Task: estimate the HSE06 on r2SCAN+rVV10 geometries result for polar Pca2₁ ZrO2 with cation-site Ta and anion-site N fractions of 12.5% and 6.25% respectively (fully relaxed at zero stress, one Zr28Ta4O60N4 special quasirandom structure, uniform switching path that exchanges the polar and spacer layers) (remark: the band's highest image may be no saddle; another path to the same state is lower).
Answer: calculated energy band gap (at the transition state) 4.8 eV

Q: What does RPBE//r2SCAN+rVV10 give for the reaction Si2Cl6(g) → Si2Cl5* + Cl* (dissociative adsorption) at two bonded surface atoms (bare Si and bare Si) on Si(110) with all other surface sites terminated by H (periodic cell with a 1.25 nm² cross section) (remark: not checked against measurements)?
A: The binding energy of the reactant to the surface (negative if bound) is 0.25 eV and the reaction energy relative to the separated reactants is -0.82 eV.

Q: What does transition-state theory on rev-vdW-DF2//r2SCAN+rVV10 give for the reaction RuCpEt(CO)2 → Ru(C5H5)Et(CO)* + CO (RuCpEt(CO)2 = dicarbonyl(cyclopentadienyl)(ethyl)ruthenium) on AlN(0001) with 3/4 ML NH2 and 1/4 ML NH3 on the top-layer Al atoms (cell footprint 1.00 nm², gas pressure set to 10 Pa) (remark: not checked against measurements; the polar slab has an unscreened field)?
A: The Arrhenius activation energy for desorption of the gaseous product at 250 °C is 0.09 eV and the log10 of the first-order rate constant for desorption of the gaseous product in s⁻¹ at 250 °C is 12.7.

Task: estimate the r²SCAN result for an O atom (bonded to 3 Ga; 3.65 Å from the defect) at an O vacancy (charge +2; the missing O was bonded to 1 In and 2 Ga; nearest metals Ga at 2.1 Å, In at 2.1 Å, Ga at 2.2 Å, Ga at 2.6 Å and Ga at 3.4 Å) in amorphous In-Ga-O with In:Ga = 1:2 (remark: not checked against measurements; a learned potential made the glass; includes a lasting rearrangement of the glass; without the cell's charged background, about 0.2 eV higher per unit of positive charge; with the core hole its sign may differ).
Answer: initial-state ΔBE(O 1s) vs. the O mean in the defect-free film 0.48 eV and initial-state ΔBE(O 1s) vs. the same atom without the defect 0.02 eV

Q: What does r²SCAN give for an O atom (bonded to 2 Ga and 1 Zn at 1.85 to 1.98 Å) in InGaZnO4 in the amorphous state (quenched structure 1, no defects) (remark: such values missed their lab check; a learned potential made the glass)?
A: The ¹⁷O NMR quadrupolar coupling parameter C_Q is 5.23 MHz and the asymmetry parameter of the nuclear quadrupole interaction is 0.43.

Task: estimate the HSE06 result for Ge on Si's site next to interstitial H in alpha-quartz SiO2 (space group P3221) (charge 0, spin 1/2, about C1 symmetry) (remark: this charge is never the stable one).
Answer: total germanium spin population 0.54 electrons, total hydrogen spin population 0.00 electrons, total oxygen spin population 0.45 electrons and total silicon spin population 0.01 electrons

Task: estimate the HSE06 (relaxed in HSE06) result for vacant O site in amorphous In–Ga–Zn oxide (In:Ga:Zn = 4:2:3) (simulation cell of 168 atoms, sample ID 2, Fermi level at the conduction band bottom, energies vs. ½O2) (remark: a learned potential made the glass; not checked against measurements).
Answer: formation energy of the most stable site plus percolation barrier for migration, charge +2 3.12 eV

Q: What does ωB97M-V//ωB97X-D3(BJ) give for gaseous Ge(CF3) (name: (trifluoromethyl)germanium)?
A: The Ge 4p character of the vertically ionized orbital is 92 %, the vacated-MO fraction outside the free atoms' occupied AO shells (vertical ionization) is 4 % and the r_rms (ionized orbital, vertical ionization) is 1.6 Å.

Task: estimate the vdW-DF2 result for H2S adsorbed on bare Ni(100) (coverage 1.04 per nm², intact) (remark: at best metastable, as a reacted form is lower in r2SCAN+rVV10).
Answer: shortest S-Ni bond length between adsorbate and surface 2.27 Å

Task: estimate the HSE06 ΔSCF result for the mean line of the regular N atoms inside the amorphous Si2N2O in a stack of Si2N2O film on the Si(001) substrate (remark: one small model of the interface).
Answer: Si-VBM-referenced N 1s binding energy E_b with single-line calibration to experiment 397.24 eV

Q: What does HSE06 give for a Ga dangling bond (backed by three N) near the interface of SiO2 on the polar faces of GaN (0.6 Å into the GaN from interface 1, the Ga face, (0001), of GaN against SiO2) (remark: one site in one model; this method failed its lab check on Si and SiC)?
A: The defect transition level (+1/0) above E_V of GaN is 2.93 eV, the energy from the +1/0 defect transition level up to the GaN CBM is 0.28 eV, the E(+1/0) − E_V, with E_V of amorphous SiO2 is 3.96 eV and the trap level (+1/0) below E_C of a-SiO2 is 3.51 eV.

Task: estimate the LDA result for Ruddlesden-Popper Sr3Ti2O7 with 2 Al for Ti and 1 O vacancy in 2 formula units (lowest arrangement found, stress-free, space group Cmmm, the ideal Ruddlesden-Popper cell's axes a ≤ b, single domain at 0 K and fixed strain) (remark: the same calculation in r2SCAN+rVV10 missed its lab check).
Answer: differential permittivity along b averaged over fields from −1 to +1 MV/cm 24.1, induced dielectric polarization P_ind (E ∥ b, 1 MV/cm) 2.04 μC/cm2 and dielectric energy density at an applied field of 1 MV/cm in the b direction 1.03 J/cm³

Task: estimate the transition-state theory on rev-vdW-DF2//r2SCAN+rVV10 result for the reaction Ge-H* + SiH2Cl2 → Ge-Cl* + SiH3Cl on Ge(100)-(2×1) with two H per dimer, one on each dimer atom (cell footprint 1.28 nm², gas pressure set to 10 Pa) (remark: this method missed its lab check on sticking probabilities).
Answer: E_a(from adsorbed state, 250 °C) in the Arrhenius rate law 1.15 eV, log10 k_fwd (k_fwd in s⁻¹, adsorbed reactant) at 250 °C 1.2, log10 of the rate constant of the reverse reaction in s⁻¹ at 250 °C 1.9 and log10 of the reactive sticking probability at 250 °C -13.1

Task: estimate the r2SCAN+rVV10 result for a freestanding (101)-oriented ZrO2 thin film 12 cation layers thick, cut from the ferroelectric orthorhombic Pca2_1 phase (polar direction c, 37 Å² surface cell with 1 H⁺ attached to the negative face and 1 OH⁻ to the positive face) (remark: not checked against measurements).
Answer: effective coordination number in cation layer 7, counted from the positively polarized surface 6.8, effective coordination number in cation layer 8, counted from the positively polarized surface 6.8, effective coordination number in cation layer 9, counted from the positively polarized surface 6.7, effective coordination number in cation layer 10, counted from the positively polarized surface 6.8, effective coordination number in cation layer 11, counted from the positively polarized surface 6.4 and effective coordination number in cation layer 12, counted from the positively polarized surface 5.0

Task: estimate the CCSD(T)//ωB97X-D3(BJ) result for the gas-phase dissociative electron attachment e⁻ + GeH3Cl → GeH3 + Cl⁻ (remark: not checked against measurements).
Answer: thermochemical reaction threshold ΔE(0 K) 0.55 eV

Q: What does HSE06 give for tetragonal (P42/nmc) Hf0.5Zr0.5O2 with Al on 6.25% of the cation sites, compensating vacancies on 1.56% of the O sites and uncompensated vacancies on 3.12% of the O sites (stress-free, one quasi-random Hf15Zr15Al2O61 cell) (remark: the same calculation in r2SCAN+rVV10 missed its lab check; the cell is held, and may deform if free; functionals disagree widely)?
A: The mean strain-clamped static permittivity, electronic plus ionic is 68.0, the smallest principal component of the clamped static dielectric tensor is 19.5, the intermediate principal value of the clamped static dielectric tensor is 74.7 and the greatest principal value of the static relative permittivity tensor at zero strain change is 109.8.